Within r²SCAN+rVV10, Al1 Na1 Se2 (I4/mcm, #140) is found to have a ρ of 3.82 g/cc, a formation energy with respect to competing phases of 11 meV atom⁻¹ and a cohesive energy (E_coh) of 3.77 eV/atom. Mg1 Se1 (P4_2/mnm, #136) was studied in DFT (r2SCAN), where its ρ equals 3.13 g/cc, its formation energy with respect to competing phases equals 30 meV atom⁻¹ and its cohesive energy (E_coh) equals 3.56 eV/atom. As measured, Mg1 Se1 (phase not stated) has a cohesive energy of 662 kJ/mol, or 3.43 eV per atom (heats of formation). As measured, Mg1 Se1 (rock salt, Fm-3m) has a density of 4.21 g/cm³. Cs1 F6 V2 (Imma, #74) was studied in DFT (r2SCAN), where its cell volume per atom equals 16 Å3/atom. Ca2 Lu1 Nb1 O6 (P2_1/c, #14) was studied in DFT (r2SCAN), where its total magnetic moment per atom equals 0.0 μB/atom.